Calculated properties

Formula  Case  Method  Remark  log10(k<sub>max</sub> / s⁻¹) at 300 °C in 100 Pa N<sub>2</sub>, with k<sub>max</sub> an upper bound on the rate constant
the gas-phase reaction Ta(CH3O)5 → TaO(CH3O)4 + CH3  -  a collision-limit estimate on CCSD(T)//PBE0-D3(BJ) with Lindemann falloff  not checked against measurements  -14.8
the gas-phase reaction Al(dmap)Cl2 → Al(dmap)Cl + Cl  dmap: 1-dimethylamino-2-propoxide  a collision-limit estimate on r²SCAN-D4//PBE0-D3(BJ) with Lindemann falloff  not checked against measurements  -29.9
gas-phase reaction WOCl4 → WOCl3 + Cl  -  a collision-limit estimate on PBE0-D3(BJ) with Lindemann falloff  not checked against measurements  -8.6
the gas-phase reaction Ru(C2H5)Cp(CO)2 → Ru(C2H5)(CO)2 + Cp  -  a collision-limit estimate on PBE0-D3(BJ) with Lindemann falloff  not checked against measurements  -12.0
gas-phase reaction Al(CH3CH(CH2)CH3)2(acac) → Al(CH3CH(CH2)CH3)(acac) + CH3CH(CH2)CH3  acac: acetylacetonate  a collision-limit estimate on CCSD(T)//PBE0-D3(BJ) with Lindemann falloff  not checked against measurements  -7.0
gas-phase reaction CH2CHCCH → CHCHCCH + H  -  a collision-limit estimate on ωB97M-V//PBE0-D3(BJ) with Lindemann falloff  not checked against measurements  -26.2
gas-phase reaction CH3CH2I → C2H5 + I  -  a collision-limit estimate on ωB97M-V//PBE0-D3(BJ) with Lindemann falloff  not checked against measurements  -5.1
the gas-phase reaction Pt(CH3)2(cod) → Pt(CH3)2 + cod  cod: 1,5-cyclooctadiene  a collision-limit estimate on ωB97M(2)//PBE0-D3(BJ) with Lindemann falloff  not checked against measurements  -3.2
gas-phase reaction SiH3OCH(CH2N(CH3)2)(CH3) → SiH3OCH(CH2NCH3)(CH3) + CH3  -  a collision-limit estimate on ωB97M-V//PBE0-D3(BJ) with Lindemann falloff  not checked against measurements  -10.1
gas-phase reaction SiCl3I → SiCl3 + I  -  a collision-limit estimate on ωB97M-V//PBE0-D3(BJ) with Lindemann falloff  not checked against measurements  -11.4
gas-phase reaction AlH(CH3)Br → AlH(CH3) + Br  -  a collision-limit estimate on PBE0-D3(BJ) with Lindemann falloff  not checked against measurements  -22.6
the gas-phase reaction SiF3I → SiF3 + I  -  a collision-limit estimate on PBE0-D3(BJ) with Lindemann falloff  not checked against measurements  -14.0